Computed values

Q: What does r2SCAN give for VAgOF4 [P21/c]?
A: The root-mean-square displacement of Ag along one axis at 298 K is 0.173 Å, the root-mean-square displacement of V along one axis at 298 K is 0.139 Å, the root-mean-square displacement of O along one axis at 298 K is 0.173 Å and the root-mean-square displacement of F along one axis at 298 K is 0.174 Å.

Q: What does r2SCAN give for HoTeO3Cl [Pnma]?
A: The electronic dielectric constant is 3.41, the ionic part of the relative permittivity is 6.15, the index of refraction (n) is 1.85, the birefringence δ is 0.088, the reflectance R (hν < E_g) is 0.088 and the α_el is 12.3 Å³ per formula unit.

Task: estimate the HSE06 + spin-orbit coupling result for GaInCu2Se4 [I-4].
Answer: a-axis Seebeck coefficient α_a (undoped, T = 600 K) -639 μV/K, a-axis Seebeck coefficient α_a (undoped, T = 900 K) -409 μV/K, undoped c-axis Seebeck coefficient at 600 K -610 μV/K and undoped c-axis Seebeck coefficient at 900 K -384 μV/K

Q: What does r²SCAN + spin-orbit coupling give for valence-band holes in tetragonal SnSrO3?
A: The peak thermoelectric power factor per relaxation time at 300 K is 30 ×10¹⁰ W/(m K² s), the peak thermoelectric power factor per relaxation time at 600 K is 52 ×10¹⁰ W/(m K² s) and the peak thermoelectric power factor per relaxation time at 900 K is 58 ×10¹⁰ W/(m K² s).

Q: What does PBEsol + spin-orbit coupling give for TaGe2 [P6222]?
A: The maximum phonon energy is 33 meV.

Task: estimate the r²SCAN+rVV10 result for CsAs4O6I [P6/mmm] (T = 600 K).
Answer: lattice contribution to the thermal conductivity along a within one grain of size 100 nm 3.3 W m-1 K-1, b-axis lattice thermal conductivity of a single 100 nm grain 3.3 W m-1 K-1 and c-axis κ_ph within one 100 nm crystallite 0.48 W m-1 K-1

Task: estimate the r2SCAN result for Ba7Cl2F12 [P-6].
Answer: largest linear electro-optic coefficient 0.24 pm/V, (n³r)_max 1.01 pm/V and maximum n³r/ε with ε along the applied field 0.11 pm/V

Task: estimate the r2SCAN result for Na2Ba2B10O19H2 [C2] (T = 300 K).
Answer: cubic anharmonic force as a percentage of the harmonic force at classical thermal displacements 12, four-phonon percentage of the total scattering rate of heat-carrying phonons 17 and coherences' conductivity κ_C as a percentage of total lattice thermal conductivity 21